First-principles data

As1 Sb1 Se1 Te2, 2D sheet by HSE03 → ionization potential (IP) 4.9 eV
Pd2 S2 Se1 Te1, 2D sheet, -1% biaxial strain in its plane by DFT-r2SCAN (remark: doubtful) → ionization potential (IP) 5.4 eV
Mo2 S3 Te1, 2D sheet by DFT-PBE → ionization potential (IP) 5.4 eV
Ga1 Te1, 2D sheet by DFT-PBE → ionization potential (IP) 5.3 eV
MoSe2, sheet by DFT-HSE06 → ionization potential (IP) 5.7 eV
Ga1 In1 S1 Se1, 2D sheet, -1.5% biaxial strain in its plane by DFT-PBEsol (remark: doubtful) → ionization potential (IP) 5.4 eV
Pb2 S1 Se1, 2D sheet by PBE0@PBE (remark: doubtful) → ionization potential (IP) 4.8 eV
SbNbC2, sheet, +2.4% uniaxial strain in its plane, at right angles to a shortest lattice vector by HSE06@PBE (remark: doubtful) → ionization potential (IP) 6.0 eV
Cd1 H2 O2, 2D sheet by HSE06@PBE → ionization potential (IP) 5.9 eV
F1 N1 Pb1 Sn1, 2D sheet by DFT-PBEsol (remark: doubtful) → ionization potential (IP) 5.1 eV
MoW3Se6Te2, sheet, +2% uniaxial strain in its plane, at right angles to a shortest lattice vector, other dimensions held by HSE06@PBE (remark: doubtful) → ionization potential (IP) 4.9 eV
Pt1 S2 Se2 Sn1, 2D sheet by HSEsol (remark: doubtful) → ionization potential (IP) 6.6 eV
WPCl, sheet by DFT-PBEsol (remark: doubtful) → ionization potential (IP) 6.4 eV
In1 Se1, 2D sheet by DFT (LDA) → ionization potential (IP) 6.1 eV
Mo1 S4 W1, 2D sheet, +4.5% uniaxial strain in its plane, at right angles to a shortest lattice vector by DFT-PBE → ionization potential (IP) 5.7 eV
Ga1 In1 S2, 2D sheet, on the lattice of InGaSe2 by DFT-r2SCAN (remark: doubtful) → ionization potential (IP) 6.4 eV
Sn3SSe5, sheet by DFT-r2SCAN (remark: doubtful) → ionization potential (IP) 6.3 eV
TiSn2Se6, sheet, -1.5% uniaxial strain along a shortest lattice vector by LAK (remark: doubtful: the result may owe much to the strain of another method's geometry) → ionization potential (IP) 5.7 eV
Pt2 S2 Se1 Sn1 Te3, 2D sheet, +2.4% uniaxial strain along a shortest lattice vector by vdW-DF-cx (remark: doubtful) → ionization potential (IP) 5.4 eV
Cd1 S1 Se1 Sn1, 2D sheet by HSEsol (remark: doubtful) → ionization potential (IP) 4.5 eV
Bi2 Br3 I3, 2D sheet, +4.8% uniaxial strain in its plane, at right angles to a shortest lattice vector by PW91 (remark: doubtful) → ionization potential (IP) 6.8 eV
Bi2 In1 Sb1 Te6, 2D sheet, +0.5% biaxial strain in its plane by HSE03 (remark: doubtful) → ionization potential (IP) 5.5 eV
Bi2S3, sheet by PBE+D3(BJ) → ionization potential (IP) 6.4 eV
SnSb2Te4, sheet by revPBE+D3 → ionization potential (IP) 4.6 eV